{"formula": "HfWCSi", "sg": "R3m, No. 160", "xc": "MACE-MPA-0 (machine-learned potential)", "lowest optical phonon at the zone centre (negative if imaginary) [cm⁻¹]": 97.68}